Simulation summary

* SiO₂(101) (α-cristobalite, 4.9 single silanols/nm²), band of the C-C stretch of CH bonded to two C and Hf (mixed with the bend of CH bonded to two C and Hf; C-C stretch of CH3 bonded to C; the highest in wavenumber of 3 such; 2 modes per cell) at the reacting site after the step O-H* + Hf(MeCp)2Me(OMe) → O-Hf(MeCp)2(OMe)* + CH4, 1.6 nm² per periodic cell: PBEsol (remark: not checked against measurements; another conformer than in r2SCAN+rVV10; the product may have lower forms) infrared intensity per cell for polarization perpendicular to the surface 1.3 km/mol
* hafnium(IV) oxide in Pca2₁, Si_Hf-Ti_Hf complex, charge -3, spin 3/2, about C1 symmetry, nucleus: Hf with 7 O at 2.09 to 2.19 Å, 3.91 Å from the atom with the most spin: HSE06 (remark: hardly checked against measurements for such a metal; a state with opposed spins is lower; the ground state is unsure; the electron may be partly the host's own; the isotropic part lacks core polarization) ¹⁷⁷Hf Fermi contact hyperfine interaction 3.71 MHz, ¹⁷⁷Hf dipolar HFC A_dip (A∥ = A_iso + 2A_dip) 0.19 MHz